Computed values

Formula; Space group; Method; D_calc [g/cm3]; Energy relative to competing phases [meV per atom]
Bi2ScGaO6; R3; HSE; 8.01; 58
Mn₃WO₆; R3, rhombohedral; r²SCAN+U; 6.41; 9